Calculated properties

- Mg4CdTe5 (I-4m2): DFT-PBEsol computed electronic band gap 1.9 eV
- BiInSb₂Te₆ (#44): optB86b-vdW computed electronic band gap 0.0 eV
- Zr2Si (P-62m): optB88-vdW computed electronic band gap 0.0 eV [experiment: Zr2Si (tetragonal, I4/mcm): band gap 0 eV (metallic, no gap)]
- Zr2TiNb6 (Fmmm), at 6 GPa: DFT (r2SCAN) computed electronic band gap 0.0 eV
- Sc₂PtPd (#123): optB88-vdW computed electronic band gap 0.0 eV
- CdPb2S3 (Immm): hybrid DFT (HSE06) computed electronic band gap 1.2 eV
- SrP₃ (#12): r2SCANh computed electronic band gap 1.2 eV
- digold sulfide (Au₂S) (#224), at 1 GPa: hybrid DFT (HSE06) computed electronic band gap 2.9 eV